Calculated properties

## C1 Mo1 Si2 V1 Y2 (Cm)
DFT-r2SCAN results
absorptive part ε_2 of the interband dielectric function averaged from 800 to 2500 nm: 26

## La1 Ni2 Sc1 (Amm2)
DFT-r2SCAN results
real permittivity ε′ at 633 nm: 2.9
ε_2 at 633 nm: 21

## Ag1 Au2 Ca6 (Immm)
DFT-r2SCAN results
resistivity–mean free path product along the worst axis: 32.7 ×10⁻¹⁶ Ω m²

## Hf(SeO3)2 (R3)
r²SCAN+rVV10 results
C15: -0.1 GPa

## Sc4InS2 (Cmcm)
DFT-r2SCAN results
partial DOS of Sc 3d states at E_F per eV and Sc atom: 0.97
partial DOS of In 5s states at E_F per eV and In atom: 0.009
partial DOS of In 5p states at E_F per eV and In atom: 0.22
partial DOS of S 3p states at E_F per eV and S atom: 0.043

## Br1 Cl5 Cs2 Tc1 (I4mm)
r²SCAN+rVV10 results
absolute value of the nuclear quadrupole coupling constant of technetium: 3.04 MHz
highest pure quadrupole resonance frequency of technetium: 0.507 MHz
EFG V_zz (Br): 32.2 ×10²¹ V/m²
η of the EFG at Br: 0.00
absolute value of the nuclear quadrupole coupling constant of bromine: 241 MHz
highest pure quadrupole resonance frequency of bromine: 120 MHz

## Ga3 Lu5 (P63/mcm)
DFT-r2SCAN results
resistivity–mean free path product along the worst axis: 27.8 ×10⁻¹⁶ Ω m²

## Bi3SbSe6 (P21/m)
r²SCAN+rVV10 results
effective hole mass parallel to b: 0.73 mₑ
hole effective mass along the a axis: 0.96 mₑ
effective hole mass along the ab-plane normal: 4.6 mₑ

## NaFeNbSe3 (P21/m)
DFT-r2SCAN results
nearest-neighbour bond length d(Fe–Se): 2.40 Å
nearest-neighbour bond length d(Nb–Se): 2.59 Å
nearest-neighbour bond length d(Na–Se): 2.95 Å

## Al3 C3 Gd1 (P63/mmc)
DFT-r2SCAN results
free-carrier plasma frequency: 0.84 eV
RMS Fermi velocity: 3.98 ×10⁵ m/s
electrical resistivity times electron MFP: 292 ×10⁻¹⁶ Ω m²
lowest plasma frequency ω_p: 0.81 eV
maximum plasma frequency: 0.89 eV
resistivity–mean free path product along the best axis: 266 ×10⁻¹⁶ Ω m²

## ScIrZn2 (I4/mmm), 193Ir Mössbauer spectrum
DFT-r2SCAN results
isomeric shift of iridium referred to Ir metal: 0.29 mm/s

## Ag1 Ca2 Ga3 Pt4 (P-4m2)
DFT-r2SCAN results
free-carrier plasma frequency: 4.31 eV
RMS Fermi velocity: 6.28 ×10⁵ m/s
electrical resistivity times electron MFP: 17.3 ×10⁻¹⁶ Ω m²
lowest plasma frequency ω_p: 4.13 eV
maximum plasma frequency: 4.66 eV
resistivity–mean free path product along the best axis: 15.9 ×10⁻¹⁶ Ω m²

## Al1 Au2 La1 Si1 (P4/nmm)
DFT-r2SCAN results
5d-projected electron count per La site in the occupied bands: 2.3
occupied La 5d band center relative to the Fermi level: -2.58 eV
4f-projected electron count per La site in the occupied bands: 0.2
occupied La 4f band center relative to the Fermi level: -2.08 eV
5d-projected electron count per Au site in the occupied bands: 9.5
occupied Au 5d band center relative to the Fermi level: -5.52 eV

## Pu1 Sc1 Sn6 (P4/mmm)
DFT-r2SCAN results
N(E_F) with SOC: 0.76 per eV per atom

## Ag4 Sn3 Sr2 Zn1 (P-4m2)
DFT-r2SCAN results
unscreened Drude ħω_p: 4.75 eV
unscreened plasma energy (minimum over polarisation directions): 4.12 eV
lowest plasmon energy ħω_pl: 11.02 eV
plasmonic quality factor −ε_1/ε_2 at 633 nm: 0.72
solar-weighted absorptance of an optically thick sample: 35 %
T_lum (film thickness 10 nm): 39 %

## Pd6BP (P-31c)
DFT-r2SCAN results
unscreened Drude ħω_p: 3.11 eV
plasmonic quality factor −ε_1/ε_2 at 633 nm: 0.19
solar-weighted absorptance of an optically thick sample: 44 %
T_lum (film thickness 10 nm): 32 %
width of the photon-energy range with hyperbolic dispersion: 0.00 eV
absorptive part ε_2 of the interband dielectric function averaged from 800 to 2500 nm: 38